Computed values

We ran PET-MAD-S 1.6 (machine-learned potential) on Ru4RhAl (P-6m2, No. 187) and found that its E_f is -0.11 eV atom⁻¹.
We ran r²SCAN+SOC on ordered Pd4Te0.5S0.5 (P-4, No. 81) and found that its E_f is -0.21 eV atom⁻¹.
When PbZn3TeSe3 (Pm, No. 6) is calculated with DFT (LDA), the E_f is -0.44 eV atom⁻¹.
We ran hybrid DFT (HSE06) on ordered CdS0.5Se0.25Te0.25 (C2/m, No. 12) and found that its E_f is -0.54 eV atom⁻¹.
We ran DFT (r2SCAN) on Ca2CdNSb (P4/mmm, No. 123) and found that its E_f is -0.86 eV atom⁻¹.
We ran DFT (r2SCAN) on In3GaN3Sb (Cm, No. 8) and found that its E_f is 0.11 eV atom⁻¹.
We ran DFT (LDA) on Li2SiS3 (Imm2) and found that its E_f is -1.18 eV atom⁻¹.
When Na2LiAsSe4 (I-4, No. 82) is calculated with DFT (r2SCAN), the E_f is -0.83 eV atom⁻¹.
We ran TM on BaAu3Ge (I4mm) (remark: doubtful: the cell isn't fully relaxed) and found that its E_f is -0.44 eV atom⁻¹.
We ran hybrid DFT (HSE06) on HHgOF (Pnma, No. 62) and found that its E_f is -1.01 eV atom⁻¹.
When ScHfIrCu (F-43m, No. 216) is calculated with BLYP+SOC, the E_f is -0.73 eV atom⁻¹.
When MgCuIn (F-43m, No. 216) is calculated with DFT-PBEsol, the E_f is -0.06 eV atom⁻¹.